First-principles data

crystal	case	method	remark	result
amorphous Si₃N₄ with surface densities of 4.3 NH₂ and 4.3 NH per nm²	reaction RuO4 → RuO4* (in which the surface's Si-N bond parts) at a full inhibitor layer of butanoic acid (bound by nPrCOOH + NH2* → C4H7O2* + NH3; 4.3 per nm²), surface cell area 1.16 nm²	r2SCAN+rVV10	not checked against measurements; from a constrained structure, not a true saddle; its edge-sharing tetrahedra may be unusually reactive; its electronic state is in doubt; one patch of a glass that a learned potential made; the slab has a lower form	TS energy relative to separated reactants 4.56 eV; activation energy from the adsorbed state 5.16 eV; change in transition-state energy due to the inhibitor (inhibited − uninhibited, most favorable site on each) 4.16 eV
amorphous SiO₂ surface with an OH density of 4.1 nm⁻²	reaction [C2H3O2]* + MoOCl4 → Cl* + [C2H3O2]MoOCl3 at a full inhibitor layer of acetic acid (bound by AcOH + OH* → C2H3O2* + H2O; 3.4 per nm²), less one molecule per cell,, surface cell area 1.45 nm²	rev-vdW-DF2//r2SCAN+rVV10	not checked against measurements; from a constrained structure, not a true saddle; one patch of a glass that a learned potential made; the slab has a lower form	TS energy relative to separated reactants 1.06 eV; activation energy from the adsorbed state 1.86 eV
bare W(110)	reaction MoCl5 → MoCl4* + Cl* at a full inhibitor layer of methanesulfonic acid (bound by MeSO3H → CH3SO3* + ½ H2; 6.1 per nm²), 1.48 nm² cell	optB88-vdW//r2SCAN+rVV10	not checked against measurements; from a constrained structure, not a true saddle	TS energy relative to separated reactants 2.76 eV; change in transition-state energy due to the inhibitor (inhibited − uninhibited, most favorable site on each) 8.76 eV
clean (0001) facet of Ru	reaction Ru(tmm)(CO)3 → C7H5O3Ru* + H* (by C-H scission; Ru(tmm)(CO)3 = tricarbonyl(trimethylenemethane)ruthenium) at a full inhibitor layer of isopropanol (bound by iPrOH → C3H7O* + ½ H2; 3.8 per nm²), surface cell area 1.57 nm²	optB88-vdW//r2SCAN+rVV10	not checked against measurements	TS energy relative to separated reactants 0.70 eV; activation energy from the adsorbed state 1.29 eV; change in transition-state energy due to the inhibitor (inhibited − uninhibited, most favorable site on each) 3.42 eV; reaction energy from the separated reactants to the adsorbed products -0.03 eV